Pb3Zn2S5 (C2/m), (010) surface, 4.1 Å film | r2SCAN | specific surface energy 0.22 J m-2
Sc5Co (100) (C2/m), 10.1 Å thick film | r2SCAN+rVV10 | specific surface energy 1.30 J m-2